Simulation summary

## RbTlH4P2O8 (P2_1)
DFT (r2SCAN) results
calculated band-gap energy: 5.0 eV

## Ti2Te (Cmcm)
DFT (r2SCAN) results
calculated band-gap energy: 0.0 eV

## SbPS4 (P-1)
r²SCAN+rVV10 results
calculated band-gap energy: 2.2 eV

## Al2CuSe3I (Cm)
hybrid DFT (HSE06) results
calculated band-gap energy: 2.4 eV

## Zn2TlCs3Br8 (P-3m1)
hybrid DFT (HSE06) results
calculated band-gap energy: 4.1 eV

## WRb3I2F6 (C2/m)
hybrid DFT (HSE06) results
calculated band-gap energy: 2.2 eV

## RhCu2RbCl8 (P-3)
hybrid DFT (HSE06) results
calculated band-gap energy: 1.9 eV

## LiScGeSe3 (P21/m)
hybrid DFT (HSE06) results
calculated band-gap energy: 1.6 eV

## Ga4Ca3 (Immm)
DFT (r2SCAN) results
calculated band-gap energy: 0.0 eV

## VScKCl6 (P-31c)
hybrid DFT (HSE06) results
calculated band-gap energy: 3.3 eV

## Rb3Pu2HfTe6 (C2/m)
r²SCAN+rVV10 results
calculated band-gap energy: 0.0 eV

## In2BF5 (Cm)
hybrid DFT (HSE06) results
calculated band-gap energy: 1.5 eV